Calculated properties

Within vdW-DF-cx, the (110) face of tetragonal Ir3Ni intermetallic [P4/mmm, tetragonal] (5.7-Å-thick slab) is found to have a density of electronic states g(E) within roughly 0.2 eV on either side of the Fermi level of 1.346 states/eV per atom.
Within mBEEF, the (001) surface of Ti2Ga [Cmcm] (4.5 Å film) is found to have a density of electronic states g(E) within roughly 0.2 eV on either side of the Fermi level of 1.620 states/eV per atom.
Within LDA, the (110) surface of ZrTi2Mn [P4/mmm] (4.2 Å film) is found to have a density of electronic states g(E) within roughly 0.2 eV on either side of the Fermi level of 1.186 states/eV per atom.
Within LDA, LaYGa2Al2 [P-3m1] is found to have a density of electronic states g(E) within roughly 0.2 eV on either side of the Fermi level of 0.535 states/eV per atom.